amorphous Ga-Zn-O with Ga:Zn = 1:2, Zn atom (bonded to 4 O; 3.41 Å from the defect) at an O vacancy holding two H (charge +2; as one H on metal and a hydroxyl; the missing O was bonded to 1 Ga and 3 Zn; nearest metals Ga at 1.7 Å, Zn at 2.1 Å, Zn at 2.3 Å, Zn at 2.9 Å and Ga at 3.4 Å) | r²SCAN (remark: such values missed their lab check; a learned potential made the glass) | quadrupole coupling C_Q of ⁶⁷Zn: 30.6 MHz | field-gradient asymmetry η: 0.77
amorphous In-Zn-O with In:Zn = 1:5, Zn atom (bonded to 4 O; 2.59 Å from the defect) at interstitial H (charge -1; as H on metal; nearest metals Zn at 1.7 Å, Zn at 1.7 Å, Zn at 2.1 Å, Zn at 2.6 Å and In at 3.1 Å) | r²SCAN (remark: such values missed their lab check; a learned potential made the glass; usually not the lowest form at this charge) | quadrupole coupling C_Q of ⁶⁷Zn: 13.8 MHz | field-gradient asymmetry η: 0.09
amorphous Ga-Zn-O with Ga:Zn = 1:1, Zn atom (bonded to 4 O; 3.25 Å from the defect) at interstitial H (charge -1; as H on metal; nearest metals Ga at 1.6 Å, Zn at 2.2 Å, Ga at 2.5 Å, Zn at 2.9 Å and Zn at 3.0 Å) | HSE06 on r²SCAN geometries (remark: such values missed their lab check; a learned potential made the glass; usually not the lowest form at this charge) | quadrupole coupling C_Q of ⁶⁷Zn: -33.1 MHz
amorphous Ga-Zn oxide (Ga:Zn = 1:5), Zn atom (bonded to 4 O at 1.94 to 2.08 Å), defect-free, quenched sample 3 | r²SCAN with semicore states (remark: such values missed their lab check; a learned potential made the glass) | quadrupole coupling C_Q of ⁶⁷Zn: -20.7 MHz
amorphous In-Zn-O with In:Zn = 1:2, Zn atom (bonded to 4 O; 3.76 Å from the defect) at an O vacancy (charge +2; the missing O was bonded to 1 In and 3 Zn; nearest metals Zn at 1.9 Å, Zn at 2.3 Å, In at 2.3 Å, Zn at 2.6 Å and Zn at 2.9 Å) | r²SCAN (remark: such values missed their lab check; a learned potential made the glass) | quadrupole coupling C_Q of ⁶⁷Zn: 10.3 MHz | field-gradient asymmetry η: 0.46